{"formula": "amorphous SiO2 with 4.1 OH per nm²", "case": "inhibitor layer of butylphosphonic acid (bound by BuPO3H2 + OH* → PC4H10O3* + H2O), 1.45 nm² cell, 0.7 molecules per nm²", "xc": "r²SCAN+rVV10", "remark": "one patch of a glass that a learned potential made; the reference surface relaxed to a lower form; the slab has a lower form", "HOMO level of the slab relative to vacuum [eV]": -7.89, "slab CBM position on the absolute (vacuum) energy scale [eV]": -1.56}
{"formula": "gas-phase reaction PMe3 + H2O → PMe2(OH) + CH4", "xc": "ωB97M-V//PBE0-D3(BJ)", "remark": "not checked against measurements; the barrier from the reactants' complex may be much higher", "apparent enthalpy barrier of the single step at 298 K, relative to infinitely separated reactants [kJ/mol]": 293.3, "one-step Gibbs free energy barrier at 298 K and 1 bar relative to the separated reactants [kJ/mol]": 334, "one-step Gibbs free energy barrier at 500 K and 1 bar relative to the separated reactants [kJ/mol]": 362, "one-step Gibbs free energy barrier at 700 K and 1 bar relative to the separated reactants [kJ/mol]": 389}
{"formula": "amorphous InGaZnO4 (cooled at 270 K/ps)", "case": "In atom (bonded to 6 O; 2.74 Å from the defect) at interstitial H (charge -1; as a hydroxyl; nearest metals Zn at 2.3 Å, In at 2.5 Å, In at 2.6 Å, In at 2.7 Å and In at 2.9 Å)", "xc": "r2SCAN", "remark": "such values missed their lab check, which had only other elements; a learned potential made the glass; metals trap two of the electrons, and in HSE06 such forms are almost never as stable as charge +1", "C_Q (e²qQ/h) of ¹¹⁵In [MHz]": -289, "EFG asymmetry parameter η": 0.34}
{"formula": "the Σ61 (650)[001] symmetric tilt grain boundary in diamond-cubic Si", "xc": "r2SCAN", "remark": "not checked against measurements", "bulk cleavage energy on the grain boundary planes [J m⁻²]": 3.39}
{"formula": "CaAu5 intermetallic", "sg": "F-43m, no. 216", "case": "DFT-r2SCAN optimised crystal structure", "xc": "r²SCAN+SOC", "ρ₀λ product (constant mean free path approximation) [×10⁻¹⁶ Ω m²]": 19.9}
{"formula": "the fourth transition state in the aqueous cleavage of the Si-O bond of Si(OH)3-OSiH3 (a cluster model of SiO2) by water (helped by HF)", "case": "3 further explicit waters, etchant at 1 mol/L, associative path; at this point: Si-O breaks", "xc": "B3LYP-D4/C-PCM", "Si–O distance to the leaving group [Å]": 2.195, "magnitude of the unstable-mode frequency [1/cm]": 120}
{"formula": "β-Si3N4(0001) with 6.0 NH2/nm² and 6.0 NH/nm²", "case": "band of the scissor of NH2 bonded to Si (4 modes per cell) at the reacting site before the step N-H* + SiMe3(NMe2) → N-SiMe2(NMe2)* + CH4, 1.5 nm² surface cell", "xc": "r²SCAN+rVV10", "remark": "such values missed their lab check in r2SCAN+rVV10", "intensity-weighted band center in the harmonic approximation [1/cm]": 1529, "harmonic wavenumber with deuterium substituted for hydrogen [1/cm]": 1144}
{"formula": "isolated neutral Ar–Ga atom pair", "case": "lowest state identified, spin-unrestricted SCF", "xc": "scalar-relativistic r²SCAN", "expectation value of the total spin-squared operator S² at r = 0.2 Å": 3.76, "expectation value of the total spin-squared operator S² at r = 0.25 Å": 0.75, "expectation value of the total spin-squared operator S² at r = 0.3 Å": 0.75, "expectation value of the total spin-squared operator S² at r = 0.35 Å": 0.75, "expectation value of the total spin-squared operator S² at r = 0.4 Å": 0.77, "expectation value of the total spin-squared operator S² at r = 0.45 Å": 0.76}